When CsH<sub>5</sub>Si (Imma) is calculated with DFT (r2SCAN), the minimum silicon–hydrogen bond distance d<sub>min</sub> is 1.54 Å and the minimum cesium–hydrogen bond distance d<sub>min</sub> is 2.95 Å.